Computed values

Formula	Space group	Theory	G_H [GPa]	E_Hill [GPa]	Poisson's ratio (Voigt–Reuss–Hill average)	Longitudinal sound speed in the polycrystalline material [km s⁻¹]	S-wave velocity of the polycrystalline material [km s⁻¹]	Debye characteristic temperature from elastic data [K]
orthorhombic TiTa4	#69	MACE-MPA-0 (machine-learned potential)	27.25	77.48	0.422	3.762	1.383	178.4